According to DFT-PBE, Pb₄S₃Se (#65) ((001) biaxial strain, ε = -1.5%) has a strain energy Es of 3.914 meV/atom and an average in-plane stress (σxx + σyy)/2 (tensile > 0) of -1.534 GPa.